Simulation summary

When the (021) surface of RbMnCl3·2H2O in P-1 (ending in ClH over RbMnClH2O2, from the bulk band edges) is calculated with DFT-HSE06, the ionization energy is 6.85 eV.
We ran DFT-r2SCAN on the (010) surface of BaYF5 in C2/c (ending in 2 F over Ba, from the bulk band edges) and found that its ionization energy is 7.32 eV.
We ran r2SCAN+U on the (001) trirutile cobalt antimonate surface (top layer CoO2, then SbO2, from the bulk band edges) and found that its ionization energy is 6.51 eV.
When the (-112) surface of TiSn4O10 in P-1 (ending in 5 O over Ti2Sn8O10, from the bulk band edges) is calculated with DFT-r2SCAN, the ionization energy is 8.13 eV.
When the (001) Sr8PtSi2O14 surface in C2 (top layer SrO, then O, from the bulk band edges) is calculated with DFT-HSE06, the ionization energy is 4.38 eV.
When the (001) surface of Mg4TiN4 in P-1 (ending in half a plane of Mg over N, from the bulk band edges) is calculated with DFT-r2SCAN, the ionization energy is 4.25 eV.
We ran DFT-r2SCAN on the (105) Ba2Ag2NiO2Se2 surface in I4/mmm (top layer a half layer of O, then Ag, from the bulk band edges) and found that its ionization energy is 4.08 eV.
We ran DFT-r2SCAN on the (100) surface of alpha-AgF2 in Pbca (ending in half a plane of F over half a plane of Ag, F, half a plane of F and Ag, from the bulk band edges) and found that its ionization energy is 7.31 eV.